When a Cu_Pt center (site 2 of 2) in D022 VPt3 (1 out of 24) is calculated with PBEsol, the substitutional energy is 0.5 eV.
When a Zn_Li center in KLi2As [Pmmn, #59] (1 out of 32) is calculated with r²SCAN+rVV10 (remark: doubtful: it includes the strain energy of another functional's geometry), the substitutional energy is 1.6 eV.
We ran MACE-MPA-0 (machine-learned potential) on a Ba_Sr center in SrLa2SnO6 [R-3, #148] (1 out of 4) and found that its substitutional energy is 0.9 eV.
We ran WC on Hf substituting for Y (8-fold site) in Y5Si3 [P63/mcm] (1 in 20) (remark: doubtful: it includes the strain energy of another functional's geometry) and found that its substitutional energy is 0.4 eV.
We ran PBEsol on a Ni_Pd center in Pd4Ag3Cu [C2/m, #12] (1 out of 16) and found that its substitutional energy is 0.6 eV.
We ran SG4 on a Ta_Nb center in Nb2WCo9 [P4/mmm, #123] (1 out of 8) (remark: doubtful: it includes the strain energy of another functional's geometry) and found that its substitutional energy is -0.2 eV.
When a Co_Cr center in alpha-Cr (1 out of 32) is calculated with PBEsol, the substitutional energy is 0.6 eV.
We ran optB86b-vdW on a Zn_Co center in MgIrCoAl [F-43m, #216] (1 out of 8) (remark: doubtful: it includes the strain energy of another functional's geometry) and found that its substitutional energy is 0.0 eV.
We ran r2SCAN on a W_Mo center in Ti2MoPd [P4/mmm, #123] (1 out of 8) and found that its substitutional energy is 0.3 eV.
When a Te_S center in Nb2SC MAX phase (1 out of 8) is calculated with LDA (remark: doubtful: it includes the strain energy of another functional's geometry), the substitutional energy is 3.1 eV.
When a Se_I center in a sheet of SrHI (1 out of 8) is calculated with HSE06, the substitutional energy is 1.9 eV.
We ran MACE-MPA-0 (machine-learned potential) on a Hf_La center in SrLa2S2F4 [I4/mmm, #139] (1 out of 10) and found that its substitutional energy is 3.4 eV.
When Cu substituting for Pd in Sc4Ru3Pd [P4/mmm] (1 in 4) is calculated with r2SCAN, the substitutional energy is 1.2 eV.
When an O_N center (site 1 of 9) in BiN9 [P-1, #2] (1 out of 36) is calculated with rVV10, the substitutional energy is -0.5 eV.
We ran PBEsol on a Ta_Ti center in L12 TiIr3 [Pm-3m, #221] (1 out of 8) and found that its substitutional energy is 0.1 eV.
When a Ni_Rh center in Li3RhH4 [Cmcm, #63] (1 out of 8) is calculated with PET-OMat-S (machine-learned potential), the substitutional energy is 0.8 eV.
When Hg substituting for Na in CsNaSe [P4/nmm] (1 in 8) is calculated with rev-vdW-DF2 (remark: doubtful: it includes the strain energy of another functional's geometry), the substitutional energy is 1.8 eV.
When an O_N center in Ti6CN2 [P42/mnm, #136] (1 out of 8) is calculated with HSE06, the substitutional energy is -1.5 eV.
When a Ni_Au center (site 2 of 3) in Sr2Au4CuSi3 [P-4m2, #115] (1 out of 12) is calculated with OFR2 (remark: doubtful: it includes the strain energy of another functional's geometry), the substitutional energy is 0.0 eV.
We ran r2SCAN on a Zn_Cu center (6-fold site) in ScCu5 [P6/mmm, #191] (1 out of 30) and found that its substitutional energy is -0.2 eV.
We ran WC on a Cl_Br center (next to 1 Pd) in Cs2PdHgBr6 [I4/mmm, #139] (1 out of 24) (remark: doubtful: it includes the strain energy of another functional's geometry) and found that its substitutional energy is -0.2 eV.
We ran HSE06 on a S_O center (site 1 of 4) in YIrO4 [P21/c, #14] (1 out of 32) and found that its substitutional energy is 2.6 eV.
We ran HSE06 on a Sb_Hg center in HgCN2 [P21/c, #14] (1 out of 8) (remark: doubtful: it includes the strain energy of another functional's geometry) and found that its substitutional energy is 1.2 eV.
We ran HSE06 on a P_Se center (site 1 of 2) in Pb3SSe2 [P-1, #2] (1 out of 8) (remark: doubtful) and found that its substitutional energy is 2.0 eV.